With r2SCAN+rVV10, we obtain for Co(BC4N4)2·2H2O (space group C2) a mean Bader charge (Co) of 1.51 e, a mean Bader charge (B) of 2.13 e, a mean Bader charge (C) of 0.61 e, a mean Bader charge (O) of -1.27 e, a mean Bader charge (N) of -1.34 e and a mean Bader charge (H) of 0.65 e. Calculations on Mg8CuZn4 (space group I4/m) with r2SCAN meta-GGA yield a permittivity at 633 nm (ε1) of -32 and a permittivity at 633 nm (ε2) of 12. Calculations on La2Pd9Ga (space group Cmmm) with r2SCAN meta-GGA yield a states at the Fermi level of 0.42 per eV per atom. With r2SCAN+rVV10, we obtain for KTlHg2Cl8 (space group P-1) a field gradient Vzz (K) of -1.99 ×10²¹ V/m², a field gradient's asymmetry (K) of 0.30, a quadrupole coupling size (K) of 2.90 MHz, a highest NQR line (K) of 1.47 MHz, a field gradient Vzz (Tl) of 39.5 ×10²¹ V/m² and a field gradient's asymmetry (Tl) of 0.62.